DFT results

| Compound | Space group | System | Theory | Remark | Result |
|---|---|---|---|---|---|
| ordered Ge0.25Si0.75 | No. 115 | N dopant on a Ge site, alloy with an ordered atomic arrangement | G0W0@r2SCAN + r2SCAN relaxation energies | not converged with the cell's size; not checked against measurements | (+/0) level relative to the valence band maximum 0.31 eV |
| P_S point defect in 1L Janus MoSSe (2H), free-standing | - | - | r2SCAN+rVV10 with spin–orbit coupling | such values missed their lab check | (+/0) level relative to the valence band maximum -0.33 eV; (+/0) level's depth below the conduction band minimum 1.93 eV; CTL (+1/0) w.r.t. vacuum -6.15 eV; (0/-) level relative to the valence band maximum 0.65 eV; (0/-) level's depth below the conduction band minimum 0.95 eV; CTL (0/-1) w.r.t. vacuum -5.16 eV |
| single Au atom adsorbed on the bare (-111) surface of monoclinic HfO2 | - | no chemical reaction with the support | HSE06+D3(BJ)//r2SCAN+rVV10 | the same calculation in r2SCAN+rVV10 missed its lab check | energy gain on adsorption of an isolated atom, E(slab) + E(free atom) − E(adatom/slab) 1.18 eV |
| a-InGaZnO4 (cooling rate 3 K/ps) | - | 12 O atoms (those within 4 Å of the defect) at an O vacancy (charge 0; the missing O was bonded to 1 In, 1 Ga and 2 Zn; nearest metals Zn at 1.7 Å, Ga at 1.8 Å, Zn at 2.3 Å, In at 2.4 Å and Zn at 2.9 Å) | r2SCAN | not checked against measurements; a learned potential made the glass | mean O 1s ΔBE (initial state, same atoms, defective minus defect-free) 0.11 eV |
| pristine Ru(0001) | - | Cl atom (in AlCl2; bonded to Al, and to Ru of the surface) of reacted AlCl3 (split into AlCl2 (on Ru) and Cl (on Ru)), θ = 0.99 nm⁻² | r2SCAN ΔSCF on r2SCAN+rVV10 geometries | not checked against measurements; other products may be lower | Cl 2p3/2 core-level shift (CLS) from Cl bound to Al in gas-phase AlCl3 after conversion to the vacuum scale by adding the adsorbate-free surface's work function -2.85 eV; initial-state term of ΔEB(Cl 2p3/2) relative to Cl attached to Al in AlCl3 gas, after adding the work function Φ of the adsorbate-free surface 0.25 eV; core-hole screening part of the Cl 2p3/2 CLS relative to Cl bonded to Al in an isolated AlCl3 molecule, with the pre-adsorption surface work function added to the binding energy -3.10 eV |
| fcc Al Σ5(210)[001] symmetric tilt grain boundary with substitutional Cd | - | uniaxial tensile strain along the GB normal at 0 K with fixed transverse dimensions, one cadmium atom per 0.18 nm² of GB, bicrystal of 32 sites, 4.0 Å wide at its narrowest, 15 Å between GBs, strain measured from the undoped bicrystal's length | r2SCAN | - | distance between the Al-Al neighbours that the load stretches most (at the highest stress) 3.34 Å; radius of the largest void, to the nearest nucleus (at the highest stress) 2.6 Å; largest lateral slip between neighbouring atoms (at the highest stress) 0.1 Å |
| H/Si0.5Ge0.5(100)-(2×1) with 1 H on every dimer atom | - | reaction Si-H* + Hf(NMe2)4 → Si-Hf(NMe2)3* + HNMe2 (ligand exchange on a hydrogen-ended surface), slab model with a 1.22 nm² lateral cell | r2SCAN+rVV10 | not checked against measurements; one random arrangement of the alloy | energy of adsorption before reaction, with negative values for bound states -0.69 eV; reaction energy after desorption of the gaseous product, relative to the separated reactants -0.15 eV; E(adsorbed products) − E(separated reactants), before desorption -0.47 eV; ΔE_des of the gaseous product 0.32 eV |
| ZrO2 | No. 137 | tetragonal structure, in shear on (010) along [001], other stresses relaxed | r2SCAN | - | ε⊥ (normal to the slip plane) at shear strain γ = 5.7% 0.6 %; ε⊥ (normal to the slip plane) at shear strain γ = 6.1% 0.7 %; ε⊥ (normal to the slip plane) at shear strain γ = 7% 1.0 % |
| alpha-quartz SiO2 | No. 154 | Sn dopant on a Si site complexed with a vacancy on the O sublattice, charge +1, spin 1/2, about C1 symmetry, nucleus: Sn with 3 O at 1.93 to 1.95 Å, part of the defect and with the most spin | r2SCAN on HSE06 geometries | this charge is never the stable one | net spin within the atom's Voronoi cell 0.611 electrons |
| amorphous oxide of Ga and Zn in the atomic ratio 2:1 | - | Ga atom (bonded to 4 O at 1.83 to 1.90 Å) (the 2nd highest in coupling of 3 such), quenched sample no. 1, free of defects | LAK on r2SCAN geometries | such values missed their lab check; a learned potential made the glass; the sign means little, as η is near 1 | ⁷¹Ga NMR quadrupolar coupling parameter C_Q -10.7 MHz |
| clean TiSi2(001) with the C54 structure | - | reaction Hacac → C5H7O2* + H* (by C-H scission, with further changes of bonds; Hacac = acetylacetone (enol)), 1.57 nm² of surface per supercell | rev-vdW-DF2//r2SCAN+rVV10 | not checked against measurements; other bonds change too; the slab has a lower form | reaction energy from the separated reactants to the adsorbed products -1.03 eV |
| nitrogen–scandium neutral-atom pair in isolation | - | collision: head-on, energy: CM frame, electronic state: lowest found | scalar-relativistic r2SCAN | not checked against measurements | distance of closest approach at 1 eV 1.250 Å; distance of closest approach at 3 eV 1.199 Å; distance of closest approach at 10 eV 1.083 Å; distance of closest approach at 30 eV 0.924 Å; distance of closest approach at 100 eV 0.728 Å; distance of closest approach at 1000 eV 0.3414 Å |
| unimolecular decomposition of the isolated Y(SiH3)Cl2 cation to YCl2 + SiH3⁺ | - | - | ωB97M-V//ωB97X-D3(BJ) | not checked against measurements | fragmentation energy at 0 K 2.21 eV |
| an adlayer of atomic N on Si-terminated TaSi2(10-12) | - | 1.53 nm² cell | rev-vdW-DF2 | - | electron work function at a surface coverage of 0.7 nm⁻² 4.92 eV; average net Bader charge on each adsorbate at 0.7 nm^-2 -1.70 e; electron work function at a surface coverage of 2.0 nm⁻² 4.90 eV; average net Bader charge on each adsorbate at 2.0 nm^-2 -1.71 e |
| amorphous Ga-Zn oxide (Ga:Zn = 5:1) | - | Ga atom (bonded to 5 O; 3.71 Å from the defect) at interstitial H (charge +1; as a hydroxyl; nearest metals Ga at 2.4 Å, Ga at 2.6 Å, Ga at 2.6 Å, Ga at 2.8 Å and Ga at 3.4 Å) | r2SCAN | such values missed their lab check; a learned potential made the glass; includes a lasting rearrangement of the glass | ⁷¹Ga NMR quadrupolar coupling parameter C_Q 23.4 MHz; η (EFG) 0.35 |
| gaseous NbF⁺ | - | quartet, cation of: niobium monofluoride | r2SCAN-D4//ωB97X-D3(BJ) | the doublet is spin-contaminated, so the true gap may differ much | Eel(doublet) − Eel(quartet) 0.55 eV |